ZnF2(110), ligand transfer F* + SiCl3(CH3) → Cl* + SiFCl2(CH3), which hands Cl to a top Zn atom (originally bonded to 5 F), 1.65 nm² cell by r2SCAN+rVV10 => Cl-Zn distance at the transition state (a bond that the reaction forms) 2.39 Å, Si-F distance at the transition state (a bond that the reaction forms) 2.01 Å, Si-Cl distance at the transition state (a bond that the reaction breaks) 2.24 Å, lower bound on the transition state's imaginary frequency 70 cm-1